DFT results

formula & space group & case & functional & closest silver–phosphorus distance, charge state +1 [Å] & off-center distance of the Ag dopant, charge state +1 [Å] & closest silver–phosphorus distance, charge state 0 [Å] & off-center distance of the Ag dopant, charge state 0 [Å] & closest silver–phosphorus distance, charge state -1 [Å] & off-center distance of the Ag dopant, charge state -1 [Å] \\
\hline
InAl3P4 & P-43m & Ag on In's site, an ordered alloy & DD-RSH-CAM & 2.52 & 0.00 & 2.46 & 0.07 & 2.48 & 0.02 \\